Zr solute at the Σ19 (116)/[1-10] symmetrical tilt grain boundary of bcc Mo, A = 0.61 nm² per solute; r²SCAN (remark: not checked against measurements); free-surface segregation energy, ΔE_seg^FS, relative to substitutional solute in bulk Mo, with the solute where cleavage leaves it (negative = segregation favored): -0.75 eV